r2SCAN+rVV10 on rescaled r2SCAN geometries predicts that F trapped at a vacancy of Sc in ScAl [Pm-3m] (F next to 2 Al and 3 Sc, including the vacancy's formation, F taken from F2 gas, removed Sc referred to the pure element) (remark: not checked against measurements) has a solution energy E_sol excluding zero-point energy of -2.23 eV and a ΔE_sol (with r2SCAN ZPE correction) of -2.22 eV.
r2SCAN+rVV10 on r2SCAN geometries gives interstitial Bi in amorphous Si3N4 (total cell charge 0, mean over cells of the lowest-energy site) (remark: not checked against measurements; a learned potential made the glass; the guest binds to a flaw of the glass in some cells; charge or spin leaves the guest in some cells) a formation energy with μ_Bi = E(bulk Bi) of 3.60 eV and a formation energy with μ_Bi set to the energy of an isolated Bi atom of 1.05 eV.
RPBE on r2SCAN geometries gives interstitial Rh in amorphous Cu50Ta50 (relaxed from the largest voids, site-averaged) (remark: not checked against measurements; a learned potential made the glass) a formation energy with μ_Rh = E(bulk Rh) of -0.38 eV and an E_sol at the saddle point of the easiest hop, referenced to bulk Rh of 0.67 eV.
optB86b-vdW on r2SCAN geometries gives a Ru dopant on a Ti site (RuTi) in titanium(III) nitride (TiN) [Fm-3m] (chemical-potential range limited by precipitation of the pure elements or by vacancies forming spontaneously, without other compounds as competing phases) (remark: not checked against measurements) a solution energy of Ru under Ti-rich conditions, relative to bulk Ru of 4.04 eV and a solution energy of Ru under N-rich conditions, relative to bulk Ru of 1.52 eV.
r2SCAN on r2SCAN+rVV10 geometries predicts that one NO molecule in fluorosilicate glass (SiOF) with 7% F (modelled as Si36F8O68) (at one cell's lowest site, centred 2.82 Å from the nearest atom of the undisturbed glass, closest contact O to F 2.89 Å) (remark: not checked against measurements; the glass is a bond-switching model; the search can miss sites where the gas takes an electron or reacts) has an E_sol (vs. free gas, < 0 if bound) of -0.12 eV.
r2SCAN+rVV10 on r2SCAN geometries predicts that one extra K atom in carbon-doped silicon oxide (SiCOH) with a 1:3 methyl-to-Si ratio (+1 charge state, Fermi level at the middle of the gap, averaged over supercells using the most stable site in each) (remark: not checked against measurements; the glass is a bond-switching model) has a formation energy with μ_K = E(bulk K) of -2.13 eV and a formation energy with μ_K set to the energy of an isolated K atom of -3.05 eV.
r2SCAN+rVV10 on rescaled r2SCAN geometries gives an Ar interstitial (Ar(i)) in ruthenium monoaluminide (RuAl) [Pm-3m] (Ar dissolved from Ar gas into its most stable position, adjacent to 4 Al and 4 Ru) (remark: not checked against measurements; the small cell strains the interstitial, raising its energy) a solution energy E_sol excluding zero-point energy of 11.56 eV and a ΔE_sol (with r2SCAN ZPE correction) of 11.62 eV.
PBEsol on r2SCAN geometries predicts that interstitial Ru in amorphous Ni50Zr50 (relaxed from the largest voids, site-averaged) (remark: not checked against measurements; a learned potential made the glass) has a formation energy with μ_Ru = E(bulk Ru) of -0.27 eV.
rev-vdW-DF2 on r2SCAN+rVV10 geometries gives one NH3 molecule in SiO2 with an amorphous structure (lowest-energy interstitial site of one cell, centre 2.22 Å from the nearest pristine host atom, shortest contact with the host N···Si 2.02 Å) (remark: not checked against measurements; a learned potential made the glass) an E_sol (vs. free gas, < 0 if bound) of -0.60 eV.
r2SCAN+rVV10 on rescaled r2SCAN geometries predicts that B bound to the C vacancy in tantalum(IV) carbide (TaC) [Fm-3m] (B coordinated by 6 Ta, vacancy formation energy included, B from B2H6 releasing H2, removed C referenced to elemental C) (remark: not checked against measurements) has a solution energy E_sol excluding zero-point energy of 0.00 eV and a ΔE_sol (with r2SCAN ZPE correction) of -0.31 eV.
r2SCAN+rVV10 predicts that one Xe atom in organosilicate glass (SiCOH) in porous form (methyl:Si = 2:3, cell formula Si27C18O45H54) (lowest-energy interstitial site of one cell, centre 2.48 Å from the nearest pristine host atom, shortest contact with the host Xe···H 3.18 Å) (remark: not checked against measurements; the glass is a bond-switching model) has an E_sol (vs. free gas, < 0 if bound) of -0.26 eV and an E_sol(with ZPE) − E_sol(without ZPE) of 0.01 eV.
PBEsol on rescaled r2SCAN geometries predicts that H bound to the Si vacancy in iridium monosilicide (IrSi) [Pnma] (H adjacent to 2 Ir, relative to the defect-free crystal and gas-phase H2, pure Si as reservoir for the removed Si) (remark: not checked against measurements) has a solution energy E_sol excluding zero-point energy of 2.92 eV and a ΔE_sol (with r2SCAN ZPE correction) of 2.99 eV.
PBEsol on r2SCAN geometries gives an added Li atom in organosilicate glass (SiCOH), methyl-to-silicon ratio 2:3 (+1 charge state, Fermi level at the middle of the gap, averaged over supercells using the most stable site in each) (remark: not checked against measurements; the glass is a bond-switching model) a formation energy with μ_Li = E(bulk Li) of -1.47 eV and a formation energy with μ_Li set to the energy of an isolated Li atom of -3.15 eV.
optB86b-vdW on r2SCAN geometries predicts that Zn on Al's site in TiAl3 [I4/mmm] (the lowest of the inequivalent sites) (remark: not checked against measurements) has a heat of solution of zinc (references: bulk Zn and bulk Al) of 0.49 eV.
r2SCAN+rVV10 on r2SCAN geometries gives an extra Zn atom in amorphous Al2O3 (charge +2, Fermi level at mid-gap, mean over cells' lowest sites) (remark: not checked against measurements; a learned potential made the glass) a formation energy with μ_Zn = E(bulk Zn) of 0.50 eV and a formation energy with μ_Zn set to the energy of an isolated Zn atom of -1.19 eV.
RPBE on r2SCAN geometries gives Cu on Al's site in Al3Sc [Pm-3m] (remark: not checked against measurements) a heat of solution of copper (references: bulk Cu and bulk Al) of -0.01 eV.